{"formula": "indium gallium zinc oxide", "sg": "P2/m, monoclinic", "case": "Zn(Ga)–Sn(Ga) complex, Ga and Zn ordered in rows, charge +1, spin 1/2, about C1 symmetry, nucleus: Zn with 4 O at 1.93 to 1.97 Å, 2.54 Å from the atom with the most spin", "xc": "r2SCAN on HSE06 geometries", "remark": "the isotropic part lacks core polarization", "a_iso(⁶⁷Zn) [MHz]": -18.2, "axial hyperfine parameter b(⁶⁷Zn) (where A∥ = a + 2b) [MHz]": 3.82}
{"formula": "monoclinic hafnium(IV) oxide", "case": "La(Hf)–C(O) complex, ground-state structure at each charge state q", "xc": "HSE06", "remark": "not checked against measurements", "hydrostatic strain-induced shift in formation energy for charge state q = -1 at ΔV/V = -1.5%, with EF at the valence band maximum [meV]": 333, "hydrostatic strain-induced shift in formation energy for charge state q = -1 at ΔV/V = +1.5%, with EF at the valence band maximum [meV]": -346, "ΔE_form (+2% biaxial strain, (001) plane, q = -1, EF at VBM) [meV]": -574, "change in defect formation energy at -1% strain under uniaxial stress along [100], charge state -1, Fermi level at the VBM [meV]": 69, "change in defect formation energy at +1% strain under uniaxial stress along [100], charge state -1, Fermi level at the VBM [meV]": -77}
{"formula": "gaseous GeCl3(StBu)", "case": "name: (tert-butanethiolato)trichlorogermane", "xc": "binary-encounter-Bethe (BEB) theory on G0W0 levels//ωB97X-D3(BJ)", "remark": "not checked against measurements", "total electron-impact ionization cross section at 10 eV [Å²]": 0.0366, "total electron-impact ionization cross section at 12 eV [Å²]": 0.572, "total electron-impact ionization cross section at 15 eV [Å²]": 3.79, "total electron-impact ionization cross section at 20 eV [Å²]": 10.6, "total electron-impact ionization cross section at 30 eV [Å²]": 20.0, "total electron-impact ionization cross section at 50 eV [Å²]": 27.2}
{"formula": "interstitial H near the interface of HfO2/SiO2 on Si(110)", "case": "0.6 Å into the Si from interface 1, the upper (110) face of Si against SiO2, bonded to 1 Si at charge +1, bonded to 1 Si at charge -1, Fermi level at the VBM of Si, against H2 molecules", "xc": "r²SCAN", "remark": "one site in one model; its depth differs with its charge; not checked against measurements", "formation energy, charge state -1 [eV]": 1.84}
{"formula": "nickel", "sg": "Fm-3m, cubic", "case": "freestanding 1.8-nm-thick (111)-oriented thin film, conduction along [1-21] at 300 K, 9 atomic planes thick", "xc": "PBEsol", "remark": "not checked against measurements", "G_ball/W (ΔEF = -0.2 eV) [G₀/nm]": 35.7, "G_ball/W (ΔEF = -0.1 eV) [G₀/nm]": 35.9, "G_ball/W (ΔEF = +0.1 eV) [G₀/nm]": 37.3, "G_ball/W (ΔEF = +0.2 eV) [G₀/nm]": 33.7}
{"formula": "amorphous indium gallium oxide with an atomic In:Ga ratio of 1:5", "case": "O atom (bonded to 1 In and 2 Ga at 1.84 to 2.08 Å), melt-quench model no. 3, without defects", "xc": "HSE06 on r2SCAN geometries", "remark": "such values missed their lab check; a learned potential made the glass", "¹⁷O quadrupole coupling constant (C_Q) [MHz]": 4.63}
{"formula": "amorphous 1:3:6 indium-gallium-zinc oxide", "case": "Ga atom (bonded to 4 O at 1.77 to 1.88 Å), melt-quench model no. 6, without defects", "xc": "HSE06 on r2SCAN geometries", "remark": "such values missed their lab check; a learned potential made the glass; the sign means little, as η is near 1", "⁷¹Ga C_Q [MHz]": -17.2}
{"formula": "bare Ta(110) surface", "case": "F atom (in F3Si; bonded to Si, and to Ta of the surface; one of 2 alike) of reacted SiF4 (split into F3Si (on Ta) and F (on Ta)), θ = 0.81 nm⁻²", "xc": "r2SCAN+rVV10", "remark": "other products may be lower", "bond length d(F-Si) [Å]": 1.70, "F–Ta(surf) bond length [Å]": 2.26, "Δz above the uppermost heavy atom of the adsorbate-free surface [Å]": 2.4}
{"formula": "Si2H6 on CH3-covered C54 TiSi2(111) (Si-terminated, initially 10.3 CH3/nm²)", "case": "surface cell area 1.36 nm²", "xc": "rev-vdW-DF2", "remark": "this method missed its lab check on clean surfaces; the surface itself rearranges; the layer rearranges into a lower form than its reference; an adsorbed state may be short-lived; the layer has a lower arrangement that the search missed; may include a further rebuilding of the surface; it binds differently on the clean surface", "change in E_ads with respect to the pristine surface (positive = less strongly bound) [eV]": 0.27}
{"formula": "Ti(OiPr)4 adsorbed on bare β-Si3N4(0001)", "case": "associative (non-dissociative) adsorption at 0.67 nm⁻²", "xc": "r2SCAN+rVV10", "remark": "the surface is metastable, as it has a lower form", "shortest interfacial Ti-N bond, adsorbate Ti to substrate N [Å]": 2.00, "shortest interfacial O-Si bond, adsorbate O to substrate Si [Å]": 1.68, "largest change in Ti-O bond length on adsorption [Å]": 0.272, "largest change in C-O bond length on adsorption [Å]": 0.083, "largest change in C-H bond length on adsorption [Å]": 0.037}
{"formula": "α-cristobalite SiO2(101) with 4.9 single silanols per nm²", "case": "band of the O-H stretch of hydrogen-bonded OH bonded to Si (one mode per cell) at the reacting site after the step O-H* + Hf(OEt)4 → O-Hf(OEt)3* + EtOH, 1.6 nm² cell", "xc": "PBEsol", "remark": "the product may have lower forms", "d_avg of the bonds involved in the stretching mode [Å]": 1.022}
{"formula": "added Re atom in a-Ni55W45", "case": "relaxation started from the biggest holes in the network, averaged over sites", "xc": "r²SCAN", "remark": "a learned potential made the glass", "electrons lost by Re at the lowest-barrier hop's transition state (Bader analysis) [e]": -0.30, "V_Bader(Re) at the lowest-barrier saddle point [Å³]": 16.3, "magnetic moment on Re at the transition state for the lowest-energy-barrier hop [μ_B]": 0, "nearest-neighbour distance of Re at the saddle point of the lowest-barrier hop [Å]": 2.35}
{"formula": "platinum dialuminide", "sg": "Fm-3m, cubic", "case": "fluorite, under uniaxial compressive stress in the [100] direction", "xc": "r²SCAN", "stiffness of the softest long-wavelength acoustic mode at 8% compressive strain [GPa]": 18.1, "stiffness of the softest long-wavelength acoustic mode at 10% compressive strain [GPa]": 0.8}
{"formula": "pre-reaction complex of the gas-phase protonolysis CoCl2 + (CH3)3CNH2 → Co((CH3)3CNH)Cl + HCl", "case": "quartet electronic state", "xc": "ωB97X-D3(BJ)", "d(H–Cl) for the bond formed by the reaction [Å]": 2.96, "Mayer bond order for the hydrogen–chlorine bond established in the course of the reaction": 0.03}
{"formula": "sinoite (disilicon dinitride oxide)", "case": "Co hopping between interstitial positions, path: the lowest for long-range travel along one line, charge +1", "xc": "HSE06", "remark": "a rival form or path lies close; the supercell may bias an open shell's anisotropy; not checked against measurements", "minimum eigenvalue of ΔPij = Pij(saddle) − ⟨Pij(ground state)⟩, averaged over orientations, P being the elastic dipole tensor (positive for expansion) [eV]": 3.3, "intermediate principal component of the activation elastic dipole, saddle point minus orientation-averaged ground state (positive if it expands the crystal) [eV]": 3.5, "largest eigenvalue of ΔPij = Pij(saddle) − ⟨Pij(ground state)⟩ averaged over orientations (positive for lattice expansion) [eV]": 6.9}
{"formula": "titanium monosilicide", "sg": "Pnma, orthorhombic", "case": "helium trapped by the titanium vacancy, helium with 7 Si and 6 Ti in its coordination shell", "xc": "r²SCAN", "shortest helium-silicon distance [Å]": 2.52, "shortest helium-titanium distance [Å]": 3.22, "He–vacancy distance (vacancy on the nearest ideal Ti site) [Å]": 0.01}
{"formula": "gaseous MgCl(OEt)", "case": "name: chloro(ethoxo)magnesium", "xc": "binary-encounter-Bethe (BEB) theory on G0W0 levels//ωB97X-D3(BJ)", "remark": "not checked against measurements", "total electron-impact ionization cross section at 12 eV [Å²]": 0.450, "total electron-impact ionization cross section at 15 eV [Å²]": 2.16, "total electron-impact ionization cross section at 20 eV [Å²]": 5.41, "total electron-impact ionization cross section at 30 eV [Å²]": 9.82, "total electron-impact ionization cross section at 50 eV [Å²]": 13.3, "total electron-impact ionization cross section at 70 eV [Å²]": 13.9}
{"formula": "splitting of surface-bound H2O2 into surface-bound OOH and H on the rhodium (111) surface already carrying 1.9 ethylcyclopentadienyl ligands per square nanometer", "case": "surface cell area 1.57 nm²", "xc": "optB88-vdW//rev-vdW-DF2", "remark": "the same calculation in rev-vdW-DF2 missed its lab check on clean surfaces' barriers; any barrier to entering the layer is left out; a reactant or product has no intact minimum", "apparent activation energy relative to the gas-phase reactant [eV]": -0.20}
{"formula": "2H-phase WS2 (P63/mmc) with 3.12% V-for-W substitution (dopant concentration 5.7×10²⁰ cm⁻³)", "case": "bulk layered host at its undoped r2SCAN+rVV10 lattice constants, regularly spaced neutral dopants, without spin-orbit effects", "xc": "LAK on r2SCAN+rVV10 geometries", "remark": "the same calculation in HSE06 missed its lab check", "conductivity effective mass along c for the undoped host with rigid bands at the same hole concentration [m₀]": 0.882, "optical mass m*_opt normal to c (undoped host, rigid bands, same hole concentration) [m₀]": 0.690}
{"formula": "Al1 N2 Ti1", "sg": "I41/amd, tetragonal", "case": "Be(Ti), chemically ordered alloy", "xc": "optB86b-vdW on r2SCAN geometries", "remark": "not checked against measurements", "dissolution energy of Be with elemental bulk Be and Ti as reference states [eV]": 2.07}
{"formula": "ZnF2(110) with one added ZnF2 unit", "case": "ligand transfer F* + TiCl4 → Cl* + TiFCl3, which hands Cl to the added Zn atom (originally bonded to 5 F), 1.65 nm² cell", "xc": "ωB97M-V//r2SCAN+rVV10", "remark": "not checked against measurements", "adsorption energy E_ads prior to reaction, with negative values for exothermic adsorption [eV]": -1.68, "ΔE from separated reactants to adsorbed products, prior to desorption [eV]": -1.29, "overall reaction energy for the lowest-energy surface structure found, separated reactants to separated products [eV]": -0.66}
{"formula": "reaction Ir(C2H4)2(Cp)* → Ir(C2H4)2* + (Cp)* on Ir(111) precovered with 7.4 O per nm²", "case": "surface cell area 1.61 nm²", "xc": "rev-vdW-DF2", "remark": "this method missed its lab check on clean surfaces' barriers; the barrier may be far too high, as the path may not begin at the reactant's lowest pose; any barrier to entering the layer is left out; DFT didn't follow the whole path", "apparent activation energy relative to the gas-phase reactant [eV]": 0.19}
{"formula": "amorphous gallium zinc oxide with an atomic Ga:Zn ratio of 2:1", "case": "Ga atom (bonded to 4 O; 3.80 Å from the defect) at an O vacancy holding two H (charge 0; as two H on metals; the missing O was bonded to 2 Ga and 2 Zn; nearest metals Ga at 2.2 Å, Ga at 2.4 Å, Zn at 2.5 Å, Zn at 2.6 Å and Ga at 3.6 Å)", "xc": "HSE06 on r2SCAN geometries", "remark": "such values missed their lab check; a learned potential made the glass; the sign means little, as η is near 1", "⁷¹Ga C_Q [MHz]": -13.7}
{"formula": "a regular Ge-Si bond near the interface of SiO2 on Ge(001)", "case": "0.2 Å into the amorphous SiO2 from interface 2, at a site bonded to 2 Ge + 1 O + 1 Si", "xc": "HISS", "remark": "one site in one model; shallow levels aren't counted; a lower state of another sort isn't counted", "stable charge state throughout the Ge band gap [e]": 0.00}
{"formula": "H_i in a-In-Si-Zn-O (In:Si:Zn = 3:1:2)", "case": "number of atoms: 145, sample index: 2", "xc": "DD-PBE0 + transition-state theory with r2SCAN prefactors", "remark": "a learned potential made the glass; the activation energy is too high, to judge by measurements on In-Ga-Zn oxides", "activation energy of the defect's diffusivity at charge +1, 100 to 400 °C [eV]": 1.32, "lg(D0 / cm² s⁻¹), charge state +1, Arrhenius fit over 100–400 °C": -1.5}
{"formula": "amorphous indium zinc oxide with an atomic In:Zn ratio of 1:3", "case": "Zn atom (bonded to 4 O; 3.23 Å from the defect) at interstitial H (charge +1; as a hydroxyl; nearest metals Zn at 2.3 Å, Zn at 2.4 Å, In at 2.7 Å, Zn at 2.9 Å and Zn at 3.2 Å)", "xc": "r²SCAN", "remark": "not checked against measurements; a learned potential made the glass; includes a lasting rearrangement of the glass; without the cell's charged background, about 0.2 eV higher per unit of positive charge; with the core hole its sign may differ", "initial-state chemical shift of the Zn 1s binding energy from its mean in the defect-free film [eV]": -0.17, "initial-state Zn 1s core-level binding energy shift relative to the same atom in the defect-free structure [eV]": -0.02}
{"formula": "Si4O5N2 on (001) silicon", "case": "Si dangling bond (backed by three Si, a centre of the Pb family) with added Br near the interface, 0.9 angstroms inside the silicon from interface 1", "xc": "HISS", "remark": "one site in one model; the site was built around H, so may be tight; a lower structure may be missing; not checked against measurements", "Eb(Br) at constant q = 0 (vs. free Br atom, Eb > 0 means bound) [eV]": 0.93, "Br detachment energy to a free atom (electron chemical potential at the Si valence band top, positive if bound) [eV]": 0.93, "Br detachment energy to a free atom (electron chemical potential at Si midgap, positive if bound) [eV]": 0.93, "binding energy Eb with respect to a free Br atom (EF at the Si CBM, Eb > 0 if bound) [eV]": 0.93}
{"formula": "m-zirconium(IV) oxide", "case": "Mg(Zr)–Cl(O) complex, charge -2, spin 1/2, on the O site with 3 Zr at a mean 2.09 Å, about C1 symmetry, nucleus: Zr with 7 O at 2.03 to 2.28 Å, 3.98 Å from the atom with the most spin", "xc": "HSE06", "remark": "not checked against measurements", "⁹¹Zr nuclear quadrupole coupling constant (NQCC) [MHz]": -27.7, "η": 0.34}
{"formula": "amorphous In-Zn oxide (In:Zn = 1:1)", "case": "In atom (bonded to 5 O; 3.60 Å from the defect) at an O vacancy (charge 0; the missing O was bonded to 3 In; nearest metals In at 2.0 Å, In at 2.3 Å, In at 2.6 Å, Zn at 3.2 Å and Zn at 3.3 Å)", "xc": "r²SCAN", "remark": "such values missed their lab check, which had only other elements; a learned potential made the glass; it may ionize in a larger cell", "QCC C_Q for In-115 [MHz]": -285, "quadrupole asymmetry parameter η": 0.62}
{"formula": "CH3C(CH2)N* → CH3C(CH)N* + H* step on a NiSi(010) slab", "xc": "non-spin-polarized r2SCAN+rVV10//rev-vdW-DF2", "remark": "the same calculation in rev-vdW-DF2 missed its lab check; these minima needn't be the lowest", "forward barrier height from the neighboring reactant-side minimum to the saddle point [eV]": 0.806, "transition-state energy relative to the local minimum just after it on the reaction path [eV]": 0.450}
{"formula": "NO on the Ru(0001) surface at a cod precoverage of 1.3 molecules nm⁻²", "case": "1.59 nm² cell, cod: 1,5-cyclooctadiene", "xc": "RPBE//rev-vdW-DF2", "remark": "the same calculation in rev-vdW-DF2 missed its lab check on clean surfaces; the clean surface's cell may differ in width", "change in E_ads with respect to the pristine surface (positive = less strongly bound) [eV]": -0.11}
{"formula": "Si3Ge (P-4m2) with P on 0.521% of the Si sites (1.9×10²⁰ cm⁻³)", "case": "ordered alloy, periodic array of neutral dopants, site beside 4 Si, at the undoped r2SCAN lattice, site symmetry -42m, no spin-orbit coupling", "xc": "TASK on r2SCAN geometries", "remark": "the same calculation in HSE06 missed its lab check; another form is close in energy, and other methods may prefer it", "theoretical electron-induced band gap change in the pristine host (jellium model, equal carrier density) [eV]": -0.008}